One impact of a neutral 6.8 eV Xe atom on pristine Pt(111) (impact at 30° to the surface normal on a slab at 0 K, incoming line at perpendicular distances of 1.91 and 0.58 Å from two uppermost Pt atoms) was studied in r2SCAN molecular dynamics (remark: not checked against measurements; one trajectory, not a mean), where its kinetic energy of the reflected Xe equals 2.20 eV, its share of its energy that the reflected Xe keeps equals 32.4 %, its exit angle of the reflected Xe (from the normal) equals 33 degrees and its scattering angle of the reflected Xe (from its incident direction) equals 118 degrees.